Computed values

A vacant gallium site adjacent to nitrogen incorporated on the oxygen sublattice in monoclinic gallium(III) oxide was studied in PBE0 (remark: N_O–v_Ga(-4) may not be converged; N_O–v_Ga can rearrange into a lower defect; v_Ga can rearrange into a lower defect), where its E$_{bind}$ (positive = bound) for N$_{O}^{-1}$ + Va$_{Ga}^{-3}$ → (N$_{O}$–Va$_{Ga}$)$^{-4}$ equals -1.24 eV. Within r²SCAN, the Ga_Sr + Sr_Ga antisite pair in GaSr$_6$N$_5$ (P6$_3$/mcm, #193) (charge: 0) (remark: ends as another defect, in which an exchanged atom lies far from the site that it was given) is found to have a formation energy of a pair of neighbouring anti-site defects of 3.05 eV. Within DD-RSH-CAM, a vacant silver site in ordered AgGaTe$_{0.5}$Se$_{1.5}$ (C2, #5) is found to have a (0/-1) thermodynamic transition level above the valence band edge of 0.04 eV and a (0/-1) thermodynamic transition level below the conduction band edge of 1.72 eV. Vacancy-mediated arsenic diffusion on the phosphorus sublattice in zincblende indium(III) phosphide (singly negative) was studied in HSE, where its migration barrier for 3D percolation equals 2.18 eV and its max. E$_{TS}$ over solute jumps equals 1.97 eV. CrAlY$_2$O$_6$ (P2$_1$/c, #14) was studied in r2SCAN+U, where its calculated minimum direct energy gap equals 3.69 eV. Nb$_4$CoS$_8$ (P6$_3$/mmc, #194) was studied in r²SCAN, where its volume per atom equals 17.9 Å3/atom. Iron incorporated on the gallium sublattice in GaAuS$_2$ (Cc, #9) was studied in r2SCAN with HSE06 band edges, where its zero-phonon line for electron capture in charge state 0 equals 1.38 eV, its relaxation energy E$_{rel}$ (electron capture, initial charge 0) equals 0.16 eV, its mean phonon energy ħω for electron capture at q = 0 equals 32 meV, its lower bound on the Huang–Rhys factor S for electron capture in charge state 0 equals 5.0, its classical electron capture barrier ΔE$_b$ (initial charge 0) equals 2.39 eV and its luminescence band maximum for radiative capture of an electron by the defect with charge 0 equals 1.22 eV. Within r²SCAN, half-Heusler RhScTe(100) surface (outermost layer a half layer of Rh, subsurface ScTe) is found to have a surface energy σ of 1.17 J/m^2. Within r²SCAN, a random solid solution of Mn$_{0.5}$Ga$_{0.5}$Pd$_2$ (Pnma, #62) is found to have a volume per atom of 14.7 Å3/atom. Hydrogen in an interstitial position in Al$_4$P$_6$S$_{18}$ (C2, #5) was studied in DD-RSH-CAM, where its (+1/-1) thermodynamic transition level above the valence band edge equals 2.19 eV and its (+1/-1) thermodynamic transition level below the conduction band edge equals 1.51 eV. Within r²SCAN, a random solid solution of Ni$_{0.233}$Ru$_{0.767}$Al (Pm$\bar{3}$m, #221) is found to have an enthalpy of mixing of -39.6 meV per atom, an interaction parameter Ω of -0.443 eV per shared site, a ρ of 7.58 g/cc and an excess volume relative to Vegard's law of 0.4 %. Within r²SCAN, the (10$\bar{1}$0) surface of Ge$_3$N$_4$ (germanium(IV) nitride) (P31c, #159) (outermost layer Ge, subsurface Ge and 2 N, from the bulk band edges) is found to have an E$_{vac}$ − E$_{VBM}$ of 6.11 eV. The (0001) surface of hP16-WB3 (P63/mmc) (ending in 3 B over W and, on the other side, ending in W over 3 B) was studied in r²SCAN, where its mean specific surface energy equals 4.13 J/m^2 and its mean surface stress (f$_{xx}$ + f$_{yy}$)/2 (tension positive) equals 0.6 N/m. A dilute substitutional fluorine atom in graphite (carbon) (P6$_3$/mmc, #194) was studied in r2SCAN+rVV10, where its heat of solution with respect to the pure elemental solute equals 5.10 eV, its E$_{sol}$ at the solubility limit equals 7.64 eV, its misfit volume ΔV equals -2.0 Å³ per solute atom and its strongest solute–vacancy binding energy among neighboring sites equals 5.92 eV. Within r²SCAN, dilute oxygen incorporated on the nitrogen sublattice in ordered Zr$_{0.5}$Ti$_{0.5}$N (P4/mmm, #123) (remark: with a chemical potential of -2.92 eV for the replaced atom) is found to have a heat of solution with respect to the pure elemental solute of -4.80 eV. Within r2SCAN with HSE06 band edges, magnesium incorporated on the aluminum sublattice in ordered AgGa$_{0.5}$Al$_{0.5}$O$_2$ (P$\bar{3}$m1, #164) (in equilibrium with the host's decomposition products) (remark: further charges may be stable) is found to have a formation energy (E$_F$ = E$_g$/2) of 0.68 eV. Si vacancy in Bi2Si3O9 (P63/m) (in the growth that favours it most) was studied in r2SCAN with HSE06 band edges, where its E$_{form}$ at the VBM (q = +3) equals 2.51 eV, its E$_{form}$ at the VBM (q = +1) equals 4.87 eV, its E$_{form}$ at the VBM (q = 0) equals 5.76 eV, its E$_{form}$ at the VBM (q = -1) equals 7.59 eV, its E$_{form}$ at the VBM (q = -2) equals 9.56 eV and its E$_{form}$ at the VBM (q = -3) equals 12.75 eV. Within PBE0, titanium incorporated on the magnesium sublattice adjacent to gallium incorporated on the magnesium sublattice in B1 magnesia is found to have an E$_{bind}$ (positive = bound) for Ga$_{Mg}^{+1}$ + Ti$_{Mg}^{+2}$ → (Ga$_{Mg}$–Ti$_{Mg}$)$^{+3}$ of -0.87 eV, an E$_{bind}$ (positive = bound) for Ga$_{Mg}^{+1}$ + Ti$_{Mg}^{+1}$ → (Ga$_{Mg}$–Ti$_{Mg}$)$^{+2}$ of -0.41 eV, an E$_{bind}$ (positive = bound) for Ga$_{Mg}^{+1}$ + Ti$_{Mg}^{0}$ → (Ga$_{Mg}$–Ti$_{Mg}$)$^{+1}$ of -0.01 eV and an E$_{bind}$ (positive = bound) for Ga$_{Mg}^{-1}$ + Ti$_{Mg}^{0}$ → (Ga$_{Mg}$–Ti$_{Mg}$)$^{-1}$ of 0.23 eV. Within r2SCAN with HSE06 band edges, a gallium-on-sulfur antisite defect in GaLu$_5$S$_9$ (P$\bar{1}$, #2) (most favourable growth environment for this defect, position 2i, (x, y, z) = (0.35, 0.68, 0.28)) is found to have an E$_{form}$ at the VBM (q = +3) of -0.35 eV, an E$_{form}$ at the VBM (q = +2) of 0.60 eV, an E$_{form}$ at the VBM (q = +1) of 1.91 eV, an E$_{form}$ at the VBM (q = -1) of 6.66 eV and an E$_{form}$ at the VBM (q = -2) of 9.97 eV. The (010) surface of CoSb2 (Pnnm) (ending in Sb over Co) was studied in r²SCAN, where its surface energy σ equals 1.10 J/m^2. fergusonite LaNbO4 (C2/c) was studied in r²SCAN, where its NN Nb–O separation equals 1.85 Å and its NN La–O separation equals 2.47 Å. Within r²SCAN, a neutral vacant oxygen site in ordered Ge$_{0.25}$Si$_{0.75}$O$_2$ (P3$_2$21, #154) (6c position, (x, y, z) = (0.06, 0.85, 0.56), oxygen-rich environment) is found to have an unrelaxed formation energy E$_f$ of 5.51 eV and a net moment change of 0.0 μ_B. MoLa$_2$O$_6$(116) surface (I4$_1$/acd, #142) (outermost layer O, subsurface 2 O, from the bulk band edges) was studied in r²SCAN, where its E$_{vac}$ − E$_{VBM}$ equals 6.47 eV. A dilute Si solute in B2 NiAl (Pm-3m) was studied in r²SCAN (remark: it replaces Al), where its E$_{sol}$ at the solubility limit equals 0.02 eV and its misfit volume ΔV equals -2.1 Å³ per solute atom.